Calculated properties

monoclinic Mg₂CdHgZnTe₅ (Cm) by SevenNet-l3i5 (machine-learned potential) => atomic volume 34.4 Å3/atom
rhombohedral Ca₄N₂HI (R3̄m) by HLE16 (remark: doubtful) => direction-averaged hole mass m_h (harmonic mean) 1.544 m_e
Ca2NH (P-3m1) by GGA-PBEsol => E_form -0.81 eV per atom
ZnIn4N4S (R3m), -2% biaxial strain in the (0001) plane by r2SCAN+SOC => atomic volume 15.9 Å3/atom
monoclinic GaSb₄As₅ (Cm) by r²SCAN (remark: doubtful) => direction-averaged hole mass m_h (harmonic mean) 0.701 m_e
hexagonal MgTi₂B₆ (P6/mmm) by HSE06 => elastic modulus C33 442.1 GPa, elastic modulus C44 202.6 GPa, ν_H 0.123, polycrystalline longitudinal sound velocity 11.71 km/s, speed of sound (shear waves, polycrystal) 7.673 km/s, Debye temperature from elastic constants 1218 K
rhombohedral SrCaBi₂O₆ (R3), (101̄0) plane strained biaxially by -1.5% by HSE06 => computed minimum direct energy gap 3.696 eV, strain energy E_s 2.921 meV per atom, average of the two in-plane principal stresses (tension taken as positive) -2.084 GPa
monoclinic Ga₃AlN₂P₂ (Cm) by LDA (remark: doubtful: it includes the strain energy of another functional's geometry) => E_form -0.53 eV per atom